First-principles data

Crystal  Space group  System  Theory  Calculated band gap Eg [eV]  observed
Mg2CdZnTe2Se2  Pmm2  -  evGW0@r2SCAN  2.69  -
AgSnGaF6  P312  -  LAK  3.08  -
S  C2221  -0.75% biaxial strain in the (001) plane  HSE06+D3  2.88  unstrained S (Fddd): band gap = 2.5 eV
SrCa4CdSe6  C2/m  -  HSE06 hybrid DFT  2.92  -
In3Ga2P3Sb2  R3m  +3% uniaxial strain along [1-100]  r2SCAN meta-GGA  0.00  -
antiperovskite Sc3InN  -  -  BEEF-vdW  0.00  -
BaSrAuGa  R3m  -  HSE06 hybrid DFT  0.00  -
BaNiO3  P6_3mc  +3% uniaxial strain along [11-20], other dimensions held  HISS  3.80  -